DFT results

Within BEEF-vdW on rev-vdW-DF2 geometries, an ordered monolayer of the amine C6H7N (R-NH2 → RNH2*, R = phenyl) on wurtzite ZnO, clean (10-10) surface (3.98 molecules per nm², 2 per cell) (remark: this kind of calculation missed its lab check; such changes were mostly too negative) is found to have a coating-induced vacuum level shift without band bending of -1.89 eV. Within TASK on r2SCAN geometries, InGaZnO4 (R3m) with Re on 11.1% of the Zn sites (1.4×10²¹ cm⁻³) (crystal with Ga and Zn in separate layers, periodic array of neutral dopants, at the undoped r2SCAN lattice, site symmetry 1, no spin-orbit coupling) (remark: the same calculation in HSE06 missed its lab check; another form is close in energy, and other methods may prefer it) is found to have a BM shift (undoped host, RBA, same electron density n) of 1.265 eV, an optical mass m_opt of the unperturbed host bands filled to the same electron concentration of 0.476 mₑ and an unscreened Drude plasma frequency of the pure host with equivalent rigid-band electron doping of 1.99 eV. Within r²SCAN, a free-standing (0001) slab, 0.46 nm thick, of hexagonal Ti (space group P63/mmc) (2 atomic layers) (remark: magnetic here, unlike the bulk, perhaps spuriously) is found to have a DOS at EF of 0.480 states/(eV atom). Within LAK ΔSCF on r2SCAN geometries, an amorphous oxide with a metal composition of In:Ga:Zn = 5:1:3 (defect-free) (remark: such values missed their lab check; a learned potential made the glass) is found to have a Δ⟨EB(O 1s) − EB(Ga 2p)⟩ relative to crystalline β-Ga2O3, mean of 6 quenched samples of -0.38 eV, a change in mean BE(O 1s) − BE(Ga 2p), quenched minus crystalline β-Ga2O3, lowest of 6 quenched samples of -0.57 eV, a ΔΔE_B(O 1s − Ga 2p), atom-averaged, relative to crystalline β-Ga2O3, highest of 6 quenched samples of -0.25 eV, a 1 × standard deviation of the change in the average binding-energy difference, O 1s minus Ga 2p, over 6 melt-quenched models of 0.11 eV, a change in mean BE difference (O 1s minus In 3d) relative to crystalline In2O3, 6-sample quench average of 0.00 eV and a lowest value over 6 quenched samples of the change in the mean O 1s less In 3d binding-energy difference relative to crystalline In2O3 of -0.05 eV. Within PBEsol, randomly placed S atoms on Rh sites in Rh (space group Fm-3m) (12.0 per 100 lattice sites) (remark: many defects may have changed form on relaxing; not fully relaxed) is found to have a DOS at EF of 1.2 states/(eV atom). Within HSE06, the Si_C–Cl_C complex in 4H-SiC (4H polytype, charge +2, spin 1/2, on the hexagonal site of C and the quasi-cubic site of C, about Cs symmetry, nucleus: C with 4 Si at 1.87 to 1.90 Å, 4.37 Å from the atom with the most spin, mean of 2 alike) is found to have a smallest-magnitude principal value of the ¹³C hyperfine tensor of 19.9 MHz, a middle principal component of the carbon-13 HFC tensor (ordered by magnitude) of 19.9 MHz, a principal ¹³C hyperfine coupling constant of largest magnitude of 23.5 MHz and a core-polarization contribution to the ¹³C isotropic hyperfine coupling constant of -0.71 MHz. Within transition-state theory on r2SCAN+rVV10, a single Ti atom adsorbed on the Ir(111) surface at a biaxial tensile strain of 3% (remark: not checked against measurements; the program warned about an electronic state) is found to have a rate constant k_hop(25 °C) per path, easiest direction of 65000 s⁻¹, a rate constant k_hop(100 °C) per path, easiest direction of 2.3e+06 s⁻¹, a rate constant k_hop(250 °C) per path, easiest direction of 1.4e+08 s⁻¹ and a rate constant k_hop(400 °C) per path, easiest direction of 1.3e+09 s⁻¹. An In atom (bonded to 5 O; to 6 O without the defect; 2.47 Å from the defect) at an O vacancy holding one H (charge +1; as H on metal; the missing O was bonded to 1 In, 1 Ga and 2 Zn; nearest metals Ga at 1.8 Å, Zn at 2.2 Å, In at 2.5 Å, Zn at 2.9 Å and Ga at 3.2 Å) in amorphous oxide with a metal composition of In:Ga:Zn = 1:1:2 was studied in HSE06 on r2SCAN geometries (remark: such values missed their lab check, which had only other elements; a learned potential made the glass), where its ¹¹⁵In NMR quadrupolar coupling parameter C_Q equals 447 MHz. Within optB88-vdW//rev-vdW-DF2, the reaction Al(CH3)3* → Al(CH3)2* + CH3* on Al/Sc-terminated Al3Sc(111) precovered with 2.5 acac per nm² (2.03 nm² cell, acac: acetylacetonate) (remark: the same calculation in rev-vdW-DF2 missed its lab check on clean surfaces' barriers; the layer rearranges into a higher form than its reference, and a lower one may exist) is found to have an activation barrier relative to the adsorbed reactant of 0.60 eV, an activation barrier for the back reaction starting from separately adsorbed products of 1.28 eV and a transition-state level on the energy profile, with the gas-phase reactant as zero of -0.37 eV. Within rev-vdW-DF2//r2SCAN+rVV10, the etch step (*O)Si(CH3)3 + HF(g) + NH3(g) → *OH + NH3(g) + SiF(CH3)3(g) (HF breaking the last Si-O back bond, with NH3 as the proton's relay) on methyl-capped low-cristobalite SiO2(101) with 2.4 trimethylsiloxyl groups and 2.4 OH per nm² (1.63 nm² cell) (remark: not checked against measurements) is found to have an energy of the separated products relative to the separated reactants of -0.51 eV, a final-state energy before desorption, relative to the separated reactants of -1.53 eV and an energy required to desorb both product molecules into the gas phase of 1.02 eV. the aqueous cleavage of the Si-O bond of Si(CH=CH2)(CH3)2-OSiH3 (a cluster model of a silylated oxide or low-k film) by OH⁻ (3 further explicit waters, etchant at 1 mol/L, associative path) was studied in B3LYP-D4/C-PCM (remark: this method missed its lab check), where its Gibbs energy change at 25 °C on going from the structure at the foot of the ωB97M-V barrier to the one at its top equals 76.3 kJ/mol. cation-codoped polar orthorhombic HfO2 containing Sc (6.25% of cation sites) and V (6.25% of cation sites) (stress-free, one quasi-random Hf28Sc2V2O64 cell, uniform polarization reversal with the polar and spacer layers swapping roles) was studied in r²SCAN (remark: the same calculation in r2SCAN+rVV10 missed its lab check; another path to the same state is lower; real films switch at far lower fields), where its Ec,int from the path's maximum slope, forward direction equals 12.2 MV/cm and its Ec,int from the path's maximum slope, backward direction equals 13.9 MV/cm.